Calculated properties

tetragonal SiO<sub>2</sub> [I4<sub>1</sub>/amd]; non-SCC DFTB (tight binding); energy relative to the P21 structure: 306.5 meV/atom
HfZrO4 [I41/a]; RPBE; energy relative to the P21 structure: 46.04 meV/atom